Computed values

PbCdS2 (P1), neutral S-on-Pb antisite (site 3 of 3), 24-atom cell by hybrid DFT (HSE06) → theoretical largest spacing between adjacent energy levels near the Fermi level 1.571 eV, theoretical energy gap between occupied and unoccupied states 1.571 eV
cubic BP by DD-r2SCANH → theoretical largest spacing between adjacent energy levels near the Fermi level 1.996 eV, theoretical energy gap between occupied and unoccupied states 1.996 eV [experimental value: band gap = 2.1 eV]